{"compound": "N vacancy plus F close to the interface between Si₃N₄ and a polar face of Al₀.₂₅Ga₀.₇₅N", "system": "1.4 Å into the Al0.25Ga0.75N from interface 1, the metal face, (0001), of Al0.25Ga0.75N against Si3N4", "method": "TASK", "remark": "one site in one model; a metastable level in HSE06; the same calculation in HSE06 missed its lab check", "energy of the +2/+1 transition level relative to the valence-band edge of Al₀.₂₅Ga₀.₇₅N [eV]": 2.93, "energy of the +1/0 transition level relative to the valence-band edge of Al₀.₂₅Ga₀.₇₅N [eV]": 2.14}
{"compound": "the reaction Al(N(CH3)2)(Me-amd)* → Al(Me-amd)* + N(CH3)2* on Al-terminated Ni2Al3(10-11)", "system": "Me-amd: N,N'-dimethylacetamidinate", "method": "harmonic transition-state theory on r2SCAN+rVV10//rev-vdW-DF2", "remark": "the same calculation in rev-vdW-DF2 missed its lab check on barriers", "log₁₀ of the forward rate constant kf (s⁻¹) at 200 °C": 3.6, "log₁₀ of the forward rate constant kf (s⁻¹) at 300 °C": 5.1, "log₁₀ of the forward rate constant kf (s⁻¹) at 400 °C": 6.1, "300 °C reverse rate constant per site at unit coverages, log10(k/s⁻¹)": 4.2}
{"compound": "the reaction HI* → H* + I* on Ir(111) precovered with 2.9 CH2CHCH2 per nm²", "system": "1.03 nm² cell", "method": "harmonic transition-state theory on r2SCAN+rVV10//rev-vdW-DF2", "remark": "the same calculation in rev-vdW-DF2 missed its lab check on clean surfaces' barriers; any barrier to entering the layer is left out; no saddle, as the path falls straight to the products", "log10(sr) at 300 °C, with sr the reactive sticking coefficient without blocking by the layer": 0.0}
{"compound": "elementary step W(C₆H₆)* + * → W* + C₆H₆* on W(110)", "method": "optB88-vdW//rev-vdW-DF2", "remark": "this method puts whole depositions too far uphill; an adsorbate's ring lies on the surface, and has nearly left its metal", "reaction energy for separately adsorbed reactants and products [eV]": -0.10}
{"compound": "bare GaAs (110) substrate", "system": "surface As atom (bonded to 2 Ga and As; 1.0 Å above the adsorbate-free surface's top heavy atom) beside reacted N2O (split into N2 (with no bond to the surface) and O (on Ga)), coverage 0.74 per nm²", "method": "r2SCAN on r2SCAN+rVV10 geometries", "remark": "other products may be lower", "Q_Bader of As (ground state) [e]": -0.30, "final-state Bader charge of As, including the core-hole charge [e]": -0.43}
{"compound": "adsorbate-free CoO(100)", "system": "top Co atom (originally bonded to 5 O) carrying 1 hfac (the surface has 1 H on its O atoms), 1.42 nm² cell", "method": "r2SCAN+rVV10", "Co atom outward displacement [Å]": 0.10}
{"compound": "Ni(CH2CHCH2)(CH2CHCH) adsorbed on Al-terminated NiAl(100)", "method": "rev-vdW-DF2", "remark": "this method missed its lab check", "energy of formation from Ni(s), CH₄(g) and H₂(g) [eV]": 3.39}
{"compound": "amorphous Ga-Zn oxide (Ga:Zn = 5:1)", "system": "Zn atom (bonded to 4 O; 3.66 Å from the defect) at an O vacancy holding two H (charge 0; as two H on metals; the missing O was bonded to 2 Ga and 1 Zn; nearest metals Ga at 1.7 Å, Ga at 1.9 Å, Zn at 2.0 Å, Ga at 3.0 Å and Ga at 3.2 Å)", "method": "r2SCAN", "remark": "such values missed their lab check; a learned potential made the glass; the sign means little, as η is near 1", "electric quadrupole interaction constant C_Q(⁶⁷Zn) [MHz]": -13.7, "asymmetry ηQ of the quadrupole coupling tensor": 0.96}
{"compound": "the second transition state in the aqueous cleavage of the Si-N bond of Si(NH2)2(OH)-NHSiH3 (a cluster model of silicon nitride) by HF", "system": "no further explicit waters, etchant at 1 mol/L, associative path; at this point: H transfer", "method": "ωB97M-V/SMD//B3LYP-D4", "WBI of the Si–N bond to the leaving group": 0.43, "intrinsic atomic orbital (IAO) charge on the Si center [e]": 1.81, "net atomic charge of the leaving N from IAO population analysis [e]": -1.08}
{"compound": "oxygen interstitial near the heterointerface of an amorphous Al₂O₃ film on amorphous SiO₂", "system": "2.6 Å into the amorphous Al2O3 from interface 1, bonded to 1 Al + 1 Si at charge +1, bonded to 1 Al + 1 Si at charge -2", "method": "TASK", "remark": "one site in one model; the glass itself may hold the carrier; includes a wider rearrangement of the stack; the defect moves or rebonds away from this site; not converged with the cell's size; its depth differs with its charge; the same calculation in HSE06 missed its lab check", "thermodynamic charge-state transition energy (+1/-1) measured from the valence band top of amorphous Al₂O₃ [eV]": 0.00}
{"compound": "Sn_6 supported on CH₃-passivated Si(111), every top-layer Si atom capped by a single CH₃", "system": "lowest form found, unreacted with the surface", "method": "r2SCAN+rVV10", "remark": "this method missed its lab check", "−E_form per atom of the adsorbed cluster, relative to isolated adatoms (positive = stable) [eV]": 2.34, "average binding energy per atom of the supported cluster, free-atom reference (positive = bound) [eV]": 2.76, "dissociation energy into adsorbed 4-atom and 2-atom clusters [eV]": 4.02, "dissociation energy into adsorbed 3-atom and 3-atom clusters [eV]": 4.54}
{"compound": "reaction Ti(CH3CH(CH3)O)3* → TiO(CH3CH(CH3)O)2* + CH3CHCH3* on N/Ti-terminated TiN(100)", "method": "harmonic transition-state theory on optB88-vdW//rev-vdW-DF2", "remark": "the same calculation in rev-vdW-DF2 missed its lab check on barriers", "log₁₀ of the forward rate constant kf (s⁻¹) at 200 °C": 5.2, "log₁₀ of the forward rate constant kf (s⁻¹) at 300 °C": 6.6, "log₁₀ of the forward rate constant kf (s⁻¹) at 400 °C": 7.6, "300 °C reverse rate constant per site at unit coverages, log10(k/s⁻¹)": 0.3}
{"compound": "beta-Si₃N₄ (101̄0) (clean surface)", "system": "surface N atom (bonded to 3 Si, and to Hf of the adsorbate; 0.3 Å above the adsorbate-free surface's top heavy atom) beside intact adsorbed Hf(NMe2)4, coverage 0.76 per nm²", "method": "HSE06 ΔSCF on r2SCAN+rVV10 geometries", "remark": "its lab check passed, but had no case like this; at best metastable, as a reacted form is lower; a bond of the surface opens", "N 1s binding energy (referenced to the vacuum level of the adsorbate-free surface, calibrated to one measured line) [eV]": 404.32, "N 1s BE shift from the substrate signal [eV]": 0.73}
{"compound": "aq. reaction producing SiF₂(OH)(GeH₃) + GeH₄ from HF + SiF(OH)(GeH₃)₂", "system": "undissociated molecules at 1 mol/L in pure water, no explicit solvent", "method": "ωB97M-V/SMD//B3LYP-D4", "remark": "checked against only a few measurements; the continuum hydrates HF too weakly", "free-energy change ΔG from reactants to products at 25 °C [kJ mol⁻¹]": -142.8, "reaction electronic energy [kJ mol⁻¹]": -135.1}
{"compound": "cubic yttrium oxide", "space_group": "No. 206", "system": "pair made of a nitrogen atom occupying an oxygen lattice site and a silicon atom occupying an yttrium lattice site, charge -2, on the Y site with 6 O at 2.25 to 2.33 Å", "method": "r2SCAN", "net Bader charge of one yttrium atom located 3.5 Å from the centre of the defect [e]": 2.12, "net Bader charge of one yttrium atom located 3.6 Å from the centre of the defect [e]": 2.14, "net Bader charge of one oxygen atom located 3.6 Å from the centre of the defect [e]": -1.43, "net Bader charge of one oxygen atom located 3.8 Å from the centre of the defect [e]": -1.47, "net Bader charge of one yttrium atom located 4.0 Å from the centre of the defect [e]": 2.20, "net Bader charge of one oxygen atom located 4.0 Å from the centre of the defect [e]": -1.47}
{"compound": "3C-SiC", "space_group": "F-43m", "system": "Mn on Si's site, net spin 2 μB at charge +1 and 3 μB at charge 0", "method": "r2SCAN", "remark": "this method missed its lab check", "(+1/0) level relative to the valence band maximum [eV]": 1.08, "(+1/0) level's depth below the conduction band minimum [eV]": 0.64}